Formula & System & Method & Remark & Standard deviation over atoms of the initial-state Al 2p shift [eV] \\
\hline
coherently strained AlAs on GaAs(001) & mean line of the regular Al atoms inside the AlAs in a stack & PBEsol on HSE06 geometries & one small model of the interface; the frozen core made Al's shifts 12% off in test molecules & 0.00 \\